Simulation summary

(1̄11) twinning interface in monoclinic HfO₂ | PBEsol (remark: from thin grains and few k-points, so it can be tenths of an eV off; the two grains' band edges are offset, which narrows the gap) | highest occupied level relative to the bulk valence band maximum -0.03 eV | lowest empty level relative to the bulk conduction band minimum 0.19 eV